First-principles data

Formula  Symmetry  System  Functional  Lowest optical phonon at the zone centre (negative if imaginary) [cm⁻¹]
InSn  P63/mmc  biaxial ε∥ = +1%, (11-20) plane  PBE+D3(BJ)  70.24
SnSiO4  Cmmm  -  SevenNet-l3i5+D3(BJ) (machine-learned potential)  135.7
Ge3C  P-4m2  -  PET-OMAD-S (machine-learned potential)  118.4
LaF3  Pnma  -  GGA-PBE  76.08
PtPdTe2Se2  P3m1  -  PET-MAD-S 1.6 (machine-learned potential)  20.22
SnPb2Se2Te  Immm  -  MACE-MPA-0 (machine-learned potential)  -35.94
Zn2SeS  P-4m2  -  Stillinger-Weber (force field)  138.7
AgCuBr2  P-4m2  -  PBE+D3(BJ)  -52.67
Cs4SnPb3Br12  Im-3m  -  MACE-MPA-0 (machine-learned potential)  -27.31
LaNdO3  P3m1  -  MACE-MPA-0 (machine-learned potential)  96.38
Fe4Co3Pd  P4/mmm  -  PET-OMat-S (machine-learned potential)  93.97
Ga7N4As3  R3m  -  PET-OMAD-S (machine-learned potential)  39.29
trigonal Se  P3121  +3% biaxial strain in the (0001) plane  MACE-MPA-0+D3(BJ) (machine-learned potential)  76.65
Pb2SSe  P4/mmm  +3% uniaxial strain along [001]  BLYP  -83.91
MgNiSe2  Cm  -  PET-OMat-S (machine-learned potential)  39.55
Ti4AlN3 MAX phase  -  biaxial ε∥ = +1%, (0001) plane  GGA-PBEsol  68.75